First-principles data

## Zn2PbMnO6 (R3)
PET-OMat-S+D3(BJ) (machine-learned potential) results
volume: 11.2 Å³ per atom

## Ni3Au2CuSn6 (P-3m1), (10-10) slab, film thickness 10.6 Å
PET-OMat-S (machine-learned potential) results
E_surf: 0.76 J/m²

## trirutile Ta2VO6, substitutional silver impurity at the tantalum site (Ag_Ta), substitution level 1/8
DFT-r2SCAN results
remark: not the ground state
total magnetization of the cell: 8.001 μ_B
largest local magnetic moment (spin contribution): 1.864 μ_B

## layered perovskite Sr2RuO4 (I4/mmm)
BLYP results
D(E) averaged from about 0.4 eV below to about 0.4 eV above EF: 0.479 states/eV per atom

## CoTe2 (C2/m), (100) slab, film thickness 9.6 Å
DFT (LDA) results
work function φ: 4.95 eV

## Ni2In-type MnCoGe, substitutional aluminum impurity at the germanium site (AlGe), substitution level 1/12
DFT-r2SCAN results
cell length a: 4.066 Å
lattice parameter c: 5.326 Å
average distance from the dopant site to its 11 nearest neighbors: 2.612 Å
volume change per atom: -0.104 %

## Sr3Fe3Si2NbO14 (P321), substitutional indium impurity at the silicon site (InSi), substitution level 1/6
optB86b-vdW+U results
remark: not the ground state
total magnetization of the cell: 44 μ_B
largest local magnetic moment (spin contribution): 4.307 μ_B

## HfAuAl (P-6m2), neutral hafnium monovacancy (VHf), supercell size: 36 atoms
DFT-HSE06 results
remark: doubtful
D(E) averaged from about 0.4 eV below to about 0.4 eV above EF: 0.430 states/eV per atom

## ordered Sn0.25Ge0.75 (R-3m), substitutional aluminum impurity at the tin site (AlSn), substitution level 1/8
DFT-r2SCAN results
D(E) averaged from about 0.4 eV below to about 0.4 eV above EF: 0.118 states/eV per atom

## In2SnSe (I-42d), (110) slab, film thickness 9.0 Å
WC results
calculated band gap: 0.64 eV

## BaCa2ZnSe4 (Cmcm), neutral zinc monovacancy (VZn), supercell size: 32 atoms
DFT-PBEsol results
calculated widest DOS gap near the Fermi level EF: 1.616 eV
calculated energy of the lowest unoccupied state relative to the highest occupied state: 0.000 eV

## TaW6 (I4/mmm), (001) slab, film thickness 11.1 Å
DFT-HSE06 results
D(E) averaged from about 0.2 eV below to about 0.2 eV above EF: 0.778 states/eV per atom